First-principles data

Within transition-state theory on HSE06-D3(BJ)//r2SCAN+rVV10, the reaction AsH3 → AsH2* + H* on bare Si$_{0.5}$Ge$_{0.5}$(100) slab whose surface dimers are buckled with p(2×2) periodicity (1.22 nm² supercell, gas pressure 10 Pa) (remark: r2SCAN+rVV10 missed its lab check on sticking probabilities; a by-product's leaving isn't counted; a lower path may exist; one random arrangement of the alloy; the product can fall back, so it assumes a further step that takes 1 s) is found to have a log10(r$_{net}$ / s⁻¹) per site at 150 °C, competing reactions neglected of 4.5, a log10(r$_{net}$ / s⁻¹) per site at 250 °C, competing reactions neglected of 4.4, a log10(r$_{net}$ / s⁻¹) per site at 350 °C, competing reactions neglected of 3.2 and a log10(r$_{net}$ / s⁻¹) per site at 450 °C, competing reactions neglected of 1.2. Within GGA-PBEsol, the band of the Si-O stretch of O bonded to Mo and Si (mixed with the Mo-O stretch of O bonded to Mo and Si; motion of the slab's own bonds; one mode per cell) at the reacting site after the step O-H* + MoOCl4 → O-MoOCl3* + HCl on α-cristobalite SiO2(101) with 4.9 single silanols per nm² (1.6 nm² cell) (remark: not checked against measurements; the product may have lower forms; rough, from few k-points) is found to have an in-plane IR intensity per cell (x + y) of 160 km/mol. The model's 3 O atoms bonded to two W and one Hf in the amorphous HfO2 in a stack of W(110)/a-HfO$_2$/W(110) MIM structure with 6.2 added oxygen atoms per nm² was studied in PBEsol on r2SCAN geometries (remark: atoms' shifts narrowly missed their lab check; one small model of the interface; the stack has a lower, rebuilt form; the shift's zero is unsure by a few tenths of an eV), where its average initial-state O 1s core-level shift relative to the mean line in amorphous HfO$_2$ 3 to 5.5 Å from the metal equals 0.31 eV, its lower end of the range of initial-state O 1s XPS shifts relative to the mean line 3 to 5.5 Å away from the metal in amorphous HfO$_2$ equals 0.16 eV and its upper end of the range of initial-state O 1s XPS shifts relative to the mean line 3 to 5.5 Å away from the metal in amorphous HfO$_2$ equals 0.39 eV. Within r²SCAN, an O atom (bonded to 1 Ga and 3 Zn; 3.45 Å from the defect) at interstitial H (charge +1; as a hydroxyl; nearest metals In at 2.5 Å, Zn at 2.5 Å, Zn at 2.7 Å, Zn at 2.7 Å and In at 2.7 Å) in amorphous InGaZnO4 (cooled at 270 K/ps) (remark: not checked against measurements; a learned potential made the glass; without the cell's charged background, about 0.2 eV higher per unit of positive charge; with the core hole its sign may differ) is found to have an initial-state O 1s binding energy relative to the average for oxygen in the defect-free film of 0.75 eV and a defect-induced initial-state shift in the O 1s binding energy of the same atom of 0.47 eV.